An O atom (bonded to 1 In and 3 Zn; 3.54 Å from the defect) at interstitial H (charge +1; as a hydroxyl; nearest metals Zn at 2.5 Å, Zn at 2.5 Å, In at 2.7 Å, Ga at 3.0 Å and Ga at 3.0 Å) in a-InGaZnO4 (cooling rate 270 K/ps) was studied in LAK on r2SCAN geometries (remark: such values missed their lab check; a learned potential made the glass), where its oxygen-17 quadrupolar coupling C_Q equals 1.93 MHz.